Computed values

At the HSE06 level, missing O atom with F added, near the boundary of amorphous HfO$_2$ on amorphous InGa$_3$Zn$_2$O$_8$ (depth in a-InGa$_3$Zn$_2$O$_8$ = 2.5 Å, relative to interface 1) (remark: one site in one model; includes a wider rearrangement of the stack; a lower structure may be missing; not checked against measurements) shows a binding energy versus interstitial F 5.4 Å into amorphous InGa$_3$Zn$_2$O$_8$, positive if bound, p-type limit with E$_F$ at the a-InGa$_3$Zn$_2$O$_8$ VBM of 1.70 eV and an E$_{bind}$ (> 0 if bound) relative to interstitial F 5.4 Å into amorphous InGa$_3$Zn$_2$O$_8$, E$_F$ at mid-gap (a-InGa$_3$Zn$_2$O$_8$) of 1.70 eV.